Simulation summary

| Formula | Symmetry | Functional | Binding energy of a hydrogen-like acceptor [meV] | Orbital radius of a hydrogen-like acceptor [Å] | Binding energy of a hydrogen-like donor [meV] | Orbital radius of a hydrogen-like donor [Å] | Static permittivity that screens a point charge |
|---|---|---|---|---|---|---|---|
| cubic Bi<sub>5</sub>AgSe<sub>8</sub> | F-43m, cubic | r²SCAN+rVV10 | 40.6 | 7.2 | 7.7 | 36.3 | 24.8 |